Relaxed structures from a DFT study of interstitial Co at the 30° Shockley partial in Ge (Fd-3m)

They can include metastable forms and reference structures, such as a clean host or a free molecule. Learned potentials proposed many of the starting structures, and made any amorphous part.

The defect in the dipole's cell (CoGe576, charge +1, net moment 2 μB), relaxed in r2SCAN:
577
Lattice="21.4749 -19.7064 0.976 20.3655 19.7064 -0.8394 0 0 16.0607" pbc="T T T"
Ge 12.519 9.417 -0.331
Ge 28.772 10.253 -0.282
Ge 17.225 6.144 -0.161
Ge 26.493 6.962 -0.191
Ge 26.473 9.412 -0.199
Ge 14.858 10.23 -0.21
Ge 14.892 12.7 -0.179
Ge 21.939 2.861 -0.055
Ge 17.278 3.686 -0.094
Ge 24.241 3.688 -0.083
Ge 24.187 6.141 -0.138
Ge 19.547 6.958 -0.134
Ge 19.528 9.416 -0.146
Ge 21.847 10.233 -0.144
Ge 21.856 12.691 -0.112
Ge 17.23 13.514 -0.117
Ge 24.171 13.512 -0.141
Ge 24.207 15.969 -0.073
Ge 17.304 15.975 -0.025
Ge 19.638 16.809 -0.011
Ge 19.744 -0.416 0.085
Ge 15.198 0.404 0.072
Ge 22.042 0.406 0.061
Ge 12.934 -0.43 0.153
Ge 12.968 -2.9 0.286
Ge 26.864 -2.861 0.281
Ge 29.325 -6.955 0.43
Ge 10.748 -6.302 0.459
Ge 31.667 -6.122 0.549
Ge 10.74 -3.896 0.459
Ge 31.679 -3.635 0.494
Ge 8.411 -7.022 0.584
Ge 6.143 -2.896 0.703
Ge 34.047 -2.834 0.892
Ge 6.205 -0.411 0.878
Ge 3.949 0.427 0.978
Ge 41.303 -0.425 1.116
Ge 39.022 0.422 1.179
Ge 4.234 2.885 1.205
Ge 6.603 3.685 1.284
Ge 34.262 -0.384 1.358
Ge 6.648 6.152 1.37
Ge 34.565 3.782 1.504
Ge 34.586 6.218 1.543
Ge 8.997 6.936 1.582
Ge 11.35 10.256 1.649
Ge 32.264 3.001 1.723
Ge 13.713 6.134 1.749
Ge 29.957 7.012 1.67
Ge 29.944 9.451 1.693
Ge 9.6 -0.654 1.793
Ge 11.434 2.809 1.754
Ge 13.754 3.669 1.833
Ge 27.667 6.153 1.801
Ge 16.041 6.956 1.83
Ge 16.033 9.42 1.812
Ge 25.315 10.226 1.818
Ge 25.315 12.676 1.846
Ge 18.456 2.863 1.938
Ge 25.412 2.868 1.925
Ge 20.768 3.681 1.941
Ge 27.706 3.697 1.858
Ge 20.712 6.137 1.883
Ge 23.025 6.955 1.871
Ge 23.003 9.409 1.859
Ge 18.362 10.234 1.859
Ge 18.382 12.695 1.894
Ge 20.707 13.516 1.907
Ge 30.101 -0.405 2.034
Ge 25.545 0.414 2.021
Ge 20.763 15.974 1.988
Ge 23.083 16.805 1.963
Ge 16.285 -0.42 2.133
Ge 23.247 -0.417 2.059
Ge 11.748 0.382 2.133
Ge 18.584 0.409 2.09
Ge 18.771 -16.812 2.197
Ge 21.093 -15.983 2.174
Ge 21.141 -13.525 2.249
Ge 21.058 -3.69 2.209
Ge 16.417 -2.875 2.224
Ge 23.368 -2.871 2.215
Ge 16.529 -12.682 2.308
Ge 23.467 -12.708 2.265
Ge 16.526 -10.233 2.333
Ge 23.48 -10.247 2.296
Ge 18.837 -9.417 2.293
Ge 25.809 -9.435 2.345
Ge 18.81 -6.963 2.279
Ge 25.794 -6.971 2.323
Ge 14.172 -6.164 2.346
Ge 21.123 -6.146 2.268
Ge 14.126 -3.71 2.291
Ge 28.081 -3.687 2.318
Ge 28.123 -6.151 2.407
Ge 9.581 -3.011 2.433
Ge 30.404 -2.831 2.407
Ge 32.244 0.645 2.364
Ge 30.493 -10.284 2.513
Ge 11.896 -9.459 2.455
Ge 11.882 -7.021 2.479
Ge 32.851 -6.968 2.588
Ge 7.256 -6.218 2.611
Ge 7.277 -3.779 2.656
Ge 35.196 -6.169 2.789
Ge 7.579 0.373 2.803
Ge 35.246 -3.702 2.881
Ge 37.615 -2.896 2.956
Ge 2.837 -0.428 2.98
Ge 0.556 0.417 3.042
Ge 37.901 -0.437 3.175
Ge 35.645 0.403 3.274
Ge 7.801 2.821 3.273
Ge 35.703 2.889 3.45
Ge 10.176 6.078 3.626
Ge 33.429 7.019 3.569
Ge 10.172 3.581 3.687
Ge 31.097 3.889 3.69
Ge 31.093 6.295 3.689
Ge 12.512 6.932 3.73
Ge 12.519 9.415 3.686
Ge 28.788 10.238 3.731
Ge 26.505 6.966 3.818
Ge 26.479 9.417 3.814
Ge 14.854 10.237 3.806
Ge 14.879 12.709 3.836
Ge 14.949 2.852 3.884
Ge 28.87 2.891 3.862
Ge 17.27 3.679 3.924
Ge 24.248 3.686 3.93
Ge 17.218 6.138 3.856
Ge 24.198 6.141 3.875
Ge 19.541 6.955 3.882
Ge 19.527 9.414 3.868
Ge 21.847 10.233 3.871
Ge 21.863 12.692 3.901
Ge 17.218 13.516 3.903
Ge 24.181 13.513 3.872
Ge 24.23 15.971 3.939
Ge 28.902 0.42 4.001
Ge 21.946 2.863 3.958
Ge 17.271 15.977 3.99
Ge 19.609 16.807 4.006
Ge 19.79 -0.413 4.087
Ge 26.637 -0.415 4.077
Ge 15.073 0.401 4.121
Ge 22.088 0.409 4.063
Ge 22.224 -16.817 4.174
Ge 17.64 -15.976 4.228
Ge 24.563 -15.987 4.197
Ge 17.587 -3.694 4.231
Ge 24.553 -3.698 4.242
Ge 19.887 -2.868 4.203
Ge 12.766 -0.455 4.232
Ge 17.674 -13.519 4.294
Ge 24.62 -13.526 4.276
Ge 19.989 -12.7 4.266
Ge 26.96 -12.717 4.343
Ge 19.993 -10.242 4.297
Ge 15.367 -9.419 4.35
Ge 22.313 -9.426 4.3
Ge 15.344 -6.97 4.341
Ge 22.289 -6.968 4.285
Ge 24.61 -6.155 4.313
Ge 17.649 -6.147 4.287
Ge 12.97 -2.903 4.308
Ge 26.867 -2.864 4.28
Ge 13.068 -10.258 4.433
Ge 26.984 -10.247 4.367
Ge 29.333 -6.953 4.44
Ge 29.324 -9.436 4.49
Ge 10.7 -6.173 4.484
Ge 31.672 -6.102 4.544
Ge 10.682 -3.71 4.491
Ge 31.689 -3.609 4.479
Ge 8.407 -7.021 4.6
Ge 6.188 -2.927 4.71
Ge 6.403 -0.46 4.825
Ge 34.077 -2.857 4.882
Ge 4.103 0.406 4.942
Ge 32.315 0.639 4.93
Ge 41.237 -0.427 5.172
Ge 38.954 0.417 5.243
Ge 4.257 2.875 5.208
Ge 34.453 -0.423 5.251
Ge 6.617 3.677 5.279
Ge 6.657 6.147 5.374
Ge 34.588 3.782 5.476
Ge 34.595 6.218 5.547
Ge 32.294 2.994 5.593
Ge 9.002 6.935 5.591
Ge 29.95 7.024 5.732
Ge 29.942 9.459 5.735
Ge 11.346 10.265 5.66
Ge 11.403 2.791 5.784
Ge 13.703 6.119 5.769
Ge 27.66 6.16 5.824
Ge 16.034 6.949 5.846
Ge 16.03 9.414 5.824
Ge 25.314 10.223 5.833
Ge 30.267 -0.367 5.925
Ge 25.409 2.87 5.945
Ge 13.737 3.648 5.853
Ge 27.7 3.707 5.862
Ge 20.715 6.138 5.895
Ge 23.027 6.955 5.881
Ge 23.003 9.408 5.873
Ge 18.36 10.229 5.872
Ge 18.384 12.69 5.902
Ge 25.31 12.671 5.867
Ge 20.71 13.514 5.917
Ge 18.461 2.864 5.95
Ge 20.771 3.682 5.954
Ge 20.763 15.973 5.991
Ge 23.089 16.806 5.967
Ge 16.323 -0.421 6.099
Ge 23.219 -0.418 6.105
Ge 18.613 0.41 6.073
Ge 25.508 0.415 6.077
Ge 18.759 -16.816 6.218
Ge 21.084 -15.983 6.197
Ge 21.055 -3.691 6.222
Ge 16.423 -2.876 6.231
Ge 23.362 -2.872 6.223
Ge 21.135 -13.524 6.267
Ge 16.534 -12.679 6.315
Ge 23.462 -12.702 6.283
Ge 16.527 -10.231 6.347
Ge 23.48 -10.241 6.312
Ge 18.838 -9.416 6.309
Ge 18.808 -6.963 6.298
Ge 25.801 -6.962 6.336
Ge 21.12 -6.147 6.285
Ge 14.132 -3.712 6.312
Ge 28.094 -3.665 6.321
Ge 11.573 0.355 6.257
Ge 11.896 -9.46 6.443
Ge 25.811 -9.428 6.361
Ge 11.886 -7.024 6.443
Ge 14.178 -6.166 6.354
Ge 28.133 -6.137 6.412
Ge 30.427 -2.804 6.393
Ge 30.494 -10.285 6.526
Ge 32.839 -6.955 6.595
Ge 7.249 -6.224 6.633
Ge 9.549 -3.001 6.583
Ge 7.256 -3.788 6.705
Ge 35.184 -6.164 6.812
Ge 35.226 -3.695 6.907
Ge 2.905 -0.426 6.936
Ge 7.392 0.411 6.928
Ge 37.588 -2.888 6.981
Ge 0.621 0.417 7.008
Ge 37.761 -0.419 7.235
Ge 9.529 -0.649 7.258
Ge 35.467 0.453 7.337
Ge 7.765 2.844 7.307
Ge 35.663 2.92 7.468
Ge 10.167 6.082 7.645
Ge 33.434 7.017 7.577
Ge 10.154 3.588 7.709
Ge 31.149 3.716 7.671
Ge 31.138 6.176 7.689
Ge 12.507 6.932 7.743
Ge 12.518 9.415 7.693
Ge 28.771 10.255 7.748
Ge 26.492 6.964 7.836
Ge 26.473 9.413 7.831
Ge 14.855 10.232 7.819
Ge 14.886 12.703 7.841
Ge 29.063 0.451 7.939
Ge 14.964 2.852 7.897
Ge 28.866 2.899 7.865
Ge 17.278 3.686 7.937
Ge 24.24 3.688 7.944
Ge 17.225 6.144 7.869
Ge 24.187 6.141 7.892
Ge 19.547 6.958 7.897
Ge 19.528 9.416 7.884
Ge 21.847 10.233 7.886
Ge 21.856 12.691 7.918
Ge 17.225 13.514 7.91
Ge 24.171 13.511 7.889
Ge 21.939 2.862 7.975
Ge 17.281 15.975 7.992
Ge 24.207 15.968 7.957
Ge 19.623 16.808 8.015
Ge 19.744 -0.415 8.116
Ge 26.756 -0.408 8.054
Ge 15.198 0.404 8.103
Ge 22.043 0.407 8.092
Ge 22.239 -16.818 8.181
Ge 17.621 -15.979 8.246
Ge 24.576 -15.99 8.201
Ge 17.582 -3.692 8.248
Ge 24.545 -3.691 8.247
Ge 19.883 -2.869 8.219
Ge 12.934 -0.43 8.184
Ge 17.665 -13.52 8.31
Ge 24.627 -13.529 8.284
Ge 19.983 -12.702 8.283
Ge 19.993 -10.243 8.312
Ge 22.313 -9.425 8.316
Ge 22.293 -6.966 8.298
Ge 24.615 -6.15 8.324
Ge 17.638 -6.147 8.304
Ge 12.968 -2.9 8.317
Ge 26.86 -2.861 8.273
Ge 26.967 -12.725 8.352
Ge 26.985 -10.253 8.379
Ge 13.052 -10.242 8.447
Ge 15.362 -9.425 8.365
Ge 15.333 -6.975 8.359
Ge 29.322 -9.438 8.502
Ge 29.323 -6.954 8.452
Ge 10.748 -6.302 8.49
Ge 10.74 -3.896 8.49
Ge 31.654 -3.601 8.488
Ge 8.411 -7.021 8.614
Ge 31.658 -6.098 8.557
Ge 6.143 -2.897 8.733
Ge 34.023 -2.837 8.901
Ge 6.204 -0.411 8.91
Ge 3.949 0.427 9.009
Ge 41.305 -0.427 9.142
Ge 39.024 0.418 9.198
Ge 4.234 2.885 9.236
Ge 34.282 -0.392 9.341
Ge 6.603 3.685 9.314
Ge 6.648 6.152 9.4
Ge 34.571 3.778 9.519
Ge 34.589 6.216 9.566
Ge 8.997 6.936 9.612
Ge 32.261 3.027 9.722
Ge 29.956 7.016 9.696
Ge 29.944 9.454 9.724
Ge 11.349 10.255 9.671
Ge 9.599 -0.655 9.825
Ge 11.434 2.809 9.784
Ge 13.713 6.134 9.779
Ge 27.665 6.162 9.831
Ge 16.032 9.421 9.84
Ge 25.315 10.226 9.849
Ge 13.754 3.668 9.863
Ge 27.704 3.709 9.878
Ge 20.713 6.137 9.914
Ge 16.041 6.957 9.86
Ge 23.025 6.955 9.901
Ge 23.004 9.409 9.89
Ge 18.361 10.236 9.888
Ge 18.379 12.697 9.921
Ge 25.315 12.676 9.876
Ge 20.705 13.516 9.936
Ge 30.091 -0.386 10.035
Ge 25.551 0.417 10.043
Ge 18.457 2.863 9.968
Ge 25.413 2.872 9.951
Ge 20.769 3.681 9.971
Ge 20.757 15.975 10.012
Ge 23.079 16.806 9.99
Ge 23.251 -0.415 10.09
Ge 18.584 0.409 10.121
Ge 18.77 -16.815 10.222
Ge 21.092 -15.985 10.204
Ge 21.059 -3.689 10.237
Ge 23.37 -2.869 10.236
Ge 16.285 -0.419 10.164
Ge 11.748 0.382 10.164
Ge 21.14 -13.526 10.278
Ge 16.531 -12.681 10.335
Ge 23.466 -12.709 10.295
Ge 23.478 -10.248 10.326
Ge 18.838 -9.416 10.322
Ge 18.811 -6.963 10.309
Ge 21.123 -6.145 10.297
Ge 14.127 -3.71 10.322
Ge 28.033 -3.689 10.319
Ge 16.419 -2.875 10.255
Ge 32.258 0.655 10.287
Ge 16.526 -10.232 10.361
Ge 25.807 -9.436 10.374
Ge 25.79 -6.973 10.351
Ge 14.172 -6.163 10.376
Ge 28.119 -6.153 10.428
Ge 30.336 -2.825 10.384
Ge 30.491 -10.283 10.541
Ge 11.897 -9.458 10.485
Ge 11.882 -7.02 10.51
Ge 9.581 -3.011 10.464
Ge 32.852 -6.966 10.589
Ge 7.256 -6.218 10.642
Ge 7.277 -3.78 10.687
Ge 35.196 -6.175 10.818
Ge 7.579 0.373 10.833
Ge 35.231 -3.704 10.881
Ge 37.609 -2.897 10.988
Ge 2.834 -0.428 11.011
Ge 0.551 0.417 11.072
Ge 37.912 -0.44 11.198
Ge 35.656 0.404 11.258
Ge 7.801 2.821 11.304
Ge 35.703 2.891 11.473
Ge 33.434 7.016 11.594
Ge 10.172 3.582 11.718
Ge 31.096 3.895 11.704
Ge 10.177 6.078 11.656
Ge 31.096 6.302 11.715
Ge 12.519 9.418 11.711
Ge 12.512 6.934 11.758
Ge 26.479 9.419 11.846
Ge 14.855 10.237 11.835
Ge 28.789 10.237 11.763
Ge 14.949 2.853 11.915
Ge 28.864 2.914 11.887
Ge 17.218 6.139 11.885
Ge 24.198 6.141 11.906
Ge 19.541 6.955 11.912
Ge 26.504 6.968 11.85
Ge 19.527 9.414 11.898
Ge 21.847 10.234 11.901
Ge 14.882 12.71 11.866
Ge 21.862 12.693 11.931
Ge 17.221 13.517 11.934
Ge 24.181 13.513 11.902
Ge 28.917 0.448 12.011
Ge 21.948 2.863 11.988
Ge 17.271 3.679 11.954
Ge 24.25 3.686 11.959
Ge 17.273 15.978 12.021
Ge 24.228 15.972 11.967
Ge 19.611 16.809 12.035
Ge 19.792 -0.413 12.118
Ge 26.646 -0.399 12.105
Ge 22.09 0.409 12.093
Ge 22.223 -16.817 12.204
Ge 24.562 -15.988 12.228
Ge 19.891 -2.868 12.233
Ge 15.073 0.401 12.152
Ge 17.641 -15.976 12.255
Ge 17.674 -13.518 12.323
Ge 24.62 -13.526 12.306
Ge 19.99 -12.7 12.296
Ge 19.993 -10.241 12.326
Ge 22.313 -9.426 12.33
Ge 22.288 -6.967 12.315
Ge 24.611 -6.154 12.342
Ge 17.65 -6.147 12.317
Ge 17.59 -3.694 12.262
Ge 24.54 -3.695 12.272
Ge 12.97 -2.903 12.339
Ge 26.85 -2.85 12.29
Ge 12.765 -0.456 12.262
Ge 26.96 -12.718 12.373
Ge 26.982 -10.248 12.396
Ge 15.369 -9.419 12.379
Ge 15.345 -6.969 12.371
Ge 13.07 -10.259 12.461
Ge 29.323 -9.44 12.52
Ge 29.324 -6.954 12.467
Ge 10.7 -6.173 12.514
Ge 10.682 -3.71 12.522
Ge 31.533 -3.688 12.455
Ge 8.407 -7.022 12.632
Ge 31.689 -6.158 12.575
Ge 6.186 -2.926 12.739
Ge 32.41 0.732 12.823
Ge 34.177 -2.871 12.948
Ge 6.402 -0.46 12.855
Ge 4.101 0.407 12.973
Ge 41.23 -0.425 13.205
Ge 4.257 2.876 13.239
Ge 34.549 -0.383 13.3
Ge 38.944 0.42 13.278
Ge 6.618 3.677 13.309
Co 32.221 -1.574 13.376
Ge 6.658 6.148 13.405
Ge 34.595 3.778 13.509
Ge 32.278 3.033 13.635
Ge 34.594 6.218 13.577
Ge 9.003 6.936 13.621
Ge 11.35 10.261 13.691
Ge 11.403 2.791 13.814
Ge 13.702 6.122 13.799
Ge 29.954 7.017 13.765
Ge 29.944 9.454 13.767
Ge 13.737 3.65 13.883
Ge 27.699 3.707 13.898
Ge 20.715 6.138 13.926
Ge 27.661 6.161 13.857
Ge 16.034 6.949 13.876
Ge 23.027 6.955 13.912
Ge 16.03 9.415 13.854
Ge 23.002 9.408 13.903
Ge 18.361 10.229 13.903
Ge 25.313 10.223 13.865
Ge 18.386 12.69 13.934
Ge 25.309 12.672 13.898
Ge 20.711 13.515 13.948
Ge 30.212 -0.368 13.965
Ge 18.461 2.864 13.98
Ge 25.408 2.871 13.978
Ge 20.772 3.682 13.984
Ge 20.765 15.974 14.02
Ge 23.09 16.807 13.995
Ge 16.323 -0.421 14.129
Ge 23.222 -0.417 14.135
Ge 18.612 0.41 14.103
Ge 25.513 0.416 14.11
Ge 18.756 -16.813 14.248
Ge 21.083 -15.983 14.227
Ge 21.135 -13.523 14.298
Ge 16.536 -12.681 14.346
Ge 23.462 -12.703 14.314
Ge 23.478 -10.241 14.343
Ge 18.838 -9.417 14.34
Ge 18.808 -6.963 14.329
Ge 21.121 -6.146 14.316
Ge 14.133 -3.713 14.343
Ge 21.056 -3.691 14.256
Ge 16.423 -2.876 14.261
Ge 23.366 -2.871 14.261
Ge 11.573 0.356 14.287
Ge 16.526 -10.231 14.377
Ge 25.81 -9.431 14.392
Ge 25.797 -6.964 14.367
Ge 14.178 -6.166 14.384
Ge 28.133 -6.144 14.447
Ge 28.02 -3.672 14.351
Ge 11.897 -9.462 14.473
Ge 11.886 -7.026 14.473
Ge 30.375 -2.901 14.485
Ge 30.494 -10.283 14.557
Ge 32.855 -6.958 14.646
Ge 9.548 -3 14.613
Ge 7.248 -6.224 14.663
Ge 7.254 -3.788 14.735
Ge 35.2 -6.164 14.849
Ge 35.28 -3.693 14.983
Ge 37.624 -2.881 15.028
Ge 2.902 -0.425 14.966
Ge 0.617 0.418 15.041
Ge 7.393 0.412 14.957
Ge 9.529 -0.648 15.288
Ge 37.754 -0.409 15.279
Ge 7.765 2.845 15.337
Ge 35.46 0.481 15.426
Ge 35.665 2.941 15.517
Ge 33.435 7.013 15.611
Ge 10.154 3.589 15.739
Ge 31.144 3.7 15.738
Ge 10.167 6.083 15.676
Ge 31.141 6.167 15.725
Ge 12.507 6.934 15.775
Ge 14.964 2.853 15.927
Ge 28.86 2.883 15.899
Ge 29.066 0.429 16.012
Ge 26.751 -0.413 16.093
Ge 22.237 -16.817 16.212
Ge 24.575 -15.99 16.231
Ge 17.626 -15.972 16.279
Ge 17.667 -13.515 16.343
Ge 24.626 -13.528 16.314
Ge 19.985 -12.699 16.315
Ge 19.994 -10.241 16.343
Ge 22.314 -9.424 16.347
Ge 22.294 -6.965 16.33
Ge 17.638 -6.148 16.335
Ge 17.581 -3.692 16.279
Ge 24.547 -3.692 16.29
Ge 19.883 -2.87 16.251
Ge 26.967 -12.726 16.383
Ge 26.985 -10.254 16.411
Ge 15.362 -9.427 16.396
Ge 15.332 -6.976 16.389
Ge 24.617 -6.151 16.359
Ge 13.051 -10.245 16.477
Ge 29.323 -9.44 16.535
